Calculated properties

With r2SCAN+rVV10, we obtain for the reaction Al(CH3)3(g) → Al(CH3)2* + CH3* (dissociative adsorption) at the two atoms of one dimer (bare As and bare As) on clean GaAs(001)-c(4×4)β (the dimer is the middle one of its block, 1.28 nm² cell) a d(Al–As) at the TS (bond formed) of 4.08 Å, a d(C–As) at the TS (bond formed) of 2.13 Å, a d(Al–C) at the TS (bond cleaved) of 2.45 Å and a lower bound on the imaginary mode frequency at the first-order saddle point of 88 cm⁻¹.